Calculated properties

B2BeO4 (space group R-3, #148)
functional: r²SCAN
incompressibility: 267 GPa

tungsten trioxide (space group P-421m, #113)
functional: r2SCAN+U
incompressibility: 144 GPa
measured: WO3 (P21/c): bulk modulus = 27 GPa